Computed values

[DFT-r2SCAN] monoclinic La2TiRuO6 (#14): density = 7.01 g/cm³, energy above competing phases = 67 meV/atom, cohesive energy = 6.65 eV/atom
[DFT-r2SCAN] tetragonal CaOs2Ge2 (#139): density = 10.40 g/cm³, cohesive energy = 5.50 eV/atom, states at Fermi level = 0.51 per eV per atom
[DFT-r2SCAN] triclinic Nb5VO15 (#2): density = 5.08 g/cm³, cohesive energy = 6.59 eV/atom
[DFT-r2SCAN] tetragonal Pt2CuAl (#123): density = 14.45 g/cm³, energy above competing phases = 34 meV/atom, cohesive energy = 5.44 eV/atom, states at Fermi level = 0.21 per eV per atom
[DFT-PBEsol] cubic Hf16Ni31CdAl16 (#217): density = 9.81 g/cm³, energy above competing phases = 34 meV/atom, states at Fermi level = 0.73 per eV per atom
[DFT-r2SCAN] tetragonal TaRh6In5 (#123): density = 11.59 g/cm³, energy above competing phases = 14 meV/atom, cohesive energy = 4.91 eV/atom, states at Fermi level = 0.42 per eV per atom
[DFT-r2SCAN] orthorhombic dichromium boride, NM calculation: density = 6.88 g/cm³, cohesive energy = 4.61 eV/atom, states at Fermi level = 0.827 per eV per atom [expt.: Cr2B (orthorhombic, Fddd): density = 6.53 g/cm³ (calculated from the unit cell)]
[DFT (LDA)] rhombohedral Si5O(AsO4)6 (#148): density = 3.56 g/cm³